Simulation summary

[HSE06] InAsO4 in P3121, no. 152: volume per atom = 16.2 Å^3/atom
[r2SCAN] MnGa3Nb11WO36 in P1, no. 1: volume per atom = 11.8 Å^3/atom